Calculated properties

Calculations on a Ga atom (neighbours O at 1.83, 1.86, 1.88 and 1.92 Å; nearest metal Ga at 2.75 Å; 1.89 Å from the defect) at an O vacancy (charge +1; the missing O was bonded to 2 Ga and 1 Zn; nearest metals Ga at 1.7 Å, Ga at 1.9 Å, Zn at 2.6 Å, Zn at 2.8 Å and Ga at 3.3 Å) in a-GaZnO (Ga:Zn = 1:1) with HSE06 on r²SCAN geometries (remark: a learned potential made the glass; it may ionize in a larger cell; this form is never the stable one in HSE06) yield a N_s↑ − N_s↓ in the atom's PAW sphere of 0.011 electrons, a p-orbital spin population in the atom's PAW sphere of 0.010 electrons and a n_d↑ − n_d↓ in the atom's PAW sphere of 0.007 electrons.
With r²SCAN+rVV10, we obtain for vacancy-compensated Gd-doped Pca2₁ Hf0.5Zr0.5O2, Gd on 6.25% of cation sites and vacancies on 1.56% of O sites ((111) film at 0% biaxial strain, one quasi-random Hf15Zr15Gd2O63 cell, uniform polarization reversal with the polar and spacer layers swapping roles) an average displacement of the anions with respect to the cations of 0.533 Å and an effective anion charge averaged over the switching path of -1.96 e.
Calculations on a vacancy of O at the head-to-tail 90° domain wall on (011) in polar orthorhombic (Pca21) HfO2 (a twin that exchanges b and c, by the operation (a,c,b), charge +2, defect at (0.25, 0.75, 0.75) of the non-polar parent's cell, 3-fold O site, one defect per 74 Å² of wall) with HSE06 on r²SCAN+rVV10 geometries (remark: not checked against measurements; the periodic cell distorts the wall's potential step; uncorrected for its images' field, which can attract the wall) yield an absolute domain-to-domain energy difference of the defect of 0.001 eV.
Calculations on the gas-phase reaction SiH3N(CH3)2 → SiH2N(CH3)2 + H with a collision-limit estimate on r²SCAN-D4//PBE0-D3(BJ) with Lindemann falloff (remark: not checked against measurements) yield a log10 of the upper limit to the rate constant in s⁻¹ at 300 °C in 100 Pa of N2 of -15.3.
Calculations on interstitial H in amorphous In-Ga-Zn oxide (In:Ga:Zn = 1:3:6) (mean over 6 sites with 1 Ga + 1 Zn around the site) with HSE (remark: a learned potential made the glass; not checked against measurements; in r2SCAN it would probably ionise first at some sites) yield a lowest single-jump barrier, M–H → M′–H, charge -1 of 0.56 eV.
With harmonic transition-state theory on optB88-vdW//rev-vdW-DF2, we obtain for Ti(NH)I3* dissociation into TiI3* and NH* on the N/Ti-terminated TiN(100) surface (remark: the same calculation in rev-vdW-DF2 missed its lab check on barriers) a log10 k_fwd (s⁻¹) at 200 °C of -13.9, a log10 k_fwd (s⁻¹) at 300 °C of -9.1, a log10 k_fwd (s⁻¹) at 400 °C of -5.8 and a 300 °C reverse rate constant per site at unit coverages, log10(k/s⁻¹) of 6.9.
With LC-ωPBE-D3(BJ)/SMD//B3LYP-D4, we obtain for the aqueous reaction HCl + InCl2(NH2)(H2O) → NH3 + InCl3(H2O) (undissociated molecules at 1 mol/L in pure water, no explicit solvent) (remark: checked against only a few measurements) a free energy of reaction ΔG_r (T = 25 °C) of -31.1 kJ/mol.
Calculations on a vacant Si site near the boundary between Si4O5N2 and a Si(001) substrate (5.0 Å into the Si from interface 2, at a site bonded to 4 Si) with HISS (remark: one site in one model; a nearby site is lower; a lower state of another sort isn't counted; the same calculation in HSE06 missed its lab check) yield a disproportionation energy U_eff for 2 D^q → D^(q+1) + D^(q−1), q = +1 of 0.15 eV.
Calculations on the BN(a) → B(a) + N(a) dissociation step on the Al/Ni-terminated NiAl(110) facet with rev-vdW-DF2 (remark: this method missed its lab check) yield a forward activation barrier from the adsorbed reactant of 1.79 eV.
With r²SCAN-D4//ωB97X-D3(BJ), we obtain for gaseous As(tBu)Cl2 (name: (tert-butyl)dichloroarsine) (remark: not checked against measurements) an ionization energy (adiabatic) of 8.53 eV, an electron affinity (adiabatic) of 1.37 eV and an anion vertical detachment energy of 2.95 eV.
With r²SCAN+rVV10, we obtain for In2S3 (monolayer, structure type α-In2Se3) (at -2% biaxial strain, relaxed from a polar start, fourfold metal below and sixfold above) (remark: not checked against measurements; another form is lower than the polar one) a theoretical band gap of 1.7 eV.
Calculations on an arsenic self-interstitial in cubic GaAs (charge 0, spin 1/2, about Cs symmetry, nucleus: As with 4 Ga at 2.42 to 2.46 Å, 4.03 Å from the atom with the most spin, mean of 2 alike) with HSE yield a quadrupole coupling constant e²qQ/h of ⁷⁵As of -13.2 MHz, an asymmetry parameter η of 0.87, a N↑ − N↓ in the atom's Voronoi cell of 0.011 electrons, a N_s↑ − N_s↓ in the atom's PAW sphere of 0.001 electrons and a p-orbital spin population in the atom's PAW sphere of 0.005 electrons.
Calculations on a Si dangling bond (backed by two Si and one O) with P in place of the Si near the interface of HfO2/SiO2 on Si(001) (0.6 Å into the Si from interface 1, the upper (001) face of Si against SiO2) with HISS (remark: one site in one model; shallow levels aren't counted) yield a stable charge q for E_V ≤ E_F ≤ E_C of Si of 0.00 e.
With PBE0-D3(BJ), we obtain for gaseous MgCp2(thf) (thf: tetrahydrofuran) a dipole moment of 5.86 D, a highest occupied molecular orbital (HOMO) energy of -5.53 eV, a theoretical HOMO–LUMO gap of 5.02 eV, a vibrational zero-point energy of 750.2 kJ/mol, an absolute entropy at 298 K (standard state) of 536 J/(mol K) and a harmonic frequency of the mode with the highest IR intensity of 781 1/cm.
Calculations on an N vacancy near the interface of Si3N4 on polar GaN surfaces (5.3 Å into the amorphous Si3N4 from interface 2, the N face, (000-1), of GaN against Si3N4, at a site bonded to 3 Si) with HSE (remark: one site in one model; a metastable level; includes a wider rearrangement of the stack; not converged with the cell's size; this method missed its lab check) yield a vertical CTL from q = +3 to q = +2 with respect to the GaN VBM of 3.69 eV, an E_rel (q: +3 → +2, after the vertical transition) of 1.66 eV, a vertical CTL from q = +2 to q = +3 with respect to the GaN VBM of 0.91 eV, an E_rel (q: +2 → +3, after the vertical transition) of 1.12 eV and a configuration coordinate displacement ΔQ for the +3/+2 transition of 2.7 amu^½ Å.
Calculations on dissociative ionization of gaseous AcOH by electron impact to give HOCO + CH3⁺ + 2 e⁻ (parent molecule: acetic acid) with PBE0-D3(BJ)//ωB97X-D3(BJ) yield an E_th (thermochemical, 0 K) of 13.98 eV.